Calculated properties

Q: What does r2SCAN + spin-orbit coupling give for FeRh2 in Cmmm?
A: The orbital moments (spins along a, Fe) is 0.065 μB and the orbital moments (spins along c, Fe) is 0.061 μB.

Task: estimate the r2SCAN result for the 193Ir Mössbauer spectrum of NiIrTe6 in R-3.
Answer: quadrupole splitting (Ir) -0.34 mm/s, field gradient Vzz (Ir) -2.21 ×10²¹ V/m² and field gradient's asymmetry (Ir) 0.00

Task: estimate the r2SCAN+rVV10 result for cubic SrTiO3(100) grown on kesterite Cu2ZnSnS4(100).
Answer: shortest distance across 1.92 Å

Task: estimate the r2SCAN result for 189Os Mössbauer spectroscopy of Rb2SrOs2O7 in I4/mmm.
Answer: quadrupole coupling (Os) -15.62 mm/s, field gradient Vzz (Os) -21.9 ×10²¹ V/m² and field gradient's asymmetry (Os) 0.00

Task: estimate the r2SCAN shifted to the HSE06 gap result for Na3Pu3TeS8 in R-3m.
Answer: onset of direct absorption at 10 per μm 3.01 eV

Q: What does r2SCAN with HSE06 band edges give for Ca-site Gd (GdCa) in calcium thiogallate in Fddd (at (0.12, 0.12, 0.12) on Wyckoff site 8a, growth optimized to form this defect)?
A: The formation energy with Fermi level at valence band top (charge +1) is -1.82 eV, the formation energy with Fermi level at valence band top (charge 0) is 1.37 eV, the formation energy with Fermi level at valence band top (charge -1) is 4.97 eV and the formation energy with Fermi level at valence band top (charge -3) is 12.60 eV.

Task: estimate the r2SCAN result for LaIrC in P42/mmc.
Answer: quadrupole coupling size (Ir) 1611 MHz and highest NQR line (Ir) 806 MHz

Q: What does r2SCAN+rVV10 give for InSe(0001) (P63/mmc) grown on α-BaCu2S2(101)?
A: The work of separation is 0.35 J/m², the shortest distance across is 2.41 Å and the interface dipole is -0.07 eV.

Q: What does r2SCAN give for Ra4Cu2Sc2O9 in Fmmm?
A: The mean spins with what they induce (Cu) is 0.20 μB.

Q: What does r2SCAN + spin-orbit coupling give for V5MoRu4 in P4/mmm?
A: The magnetic anisotropy constant is 0.031 MJ/m³ and the magnetic anisotropy energy is 0.0087 meV per magnetic atom.

Task: estimate the r2SCAN with HSE06 band edges result for Ge-site Al (AlGe) in Ca2Ge7O16 in P-4b2 (4g site at (0.37, 0.87, 0), under growth conditions most favorable to the defect).
Answer: formation energy with Fermi level at valence band top (charge 0) 1.81 eV

Task: estimate the r2SCAN + spin-orbit coupling result for FeIr2 in I4/mmm.
Answer: orbital moments (spins along c, Ir) -0.010 μB

Q: What does r2SCAN with HSE06 band edges give for a Ti-on-Hf antisite defect (TiHf) in ordered Hf0.5Ti0.5O2 in P2/c (in the growth regime where the defect forms most readily)?
A: The formation energy with Fermi level in mid gap is 0.85 eV.

Task: estimate the r2SCAN result for YbMnIrGe2 in I-4m2.
Answer: net magnetic moment 0.03 μB/atom

Q: What does r2SCAN+rVV10 give for La2RuC in Immm?
A: The electrons per atom (filled shells, C 2p) is 3.1 and the band centre from the Fermi level (filled shells, C 2p) is -3.30 eV.

Task: estimate the r2SCAN + spin-orbit coupling result for Ni3Pt4Sb in I4/mmm.
Answer: magnetic anisotropy constant -6.48 MJ/m³ and magnetic anisotropy energy -1.5 meV per magnetic atom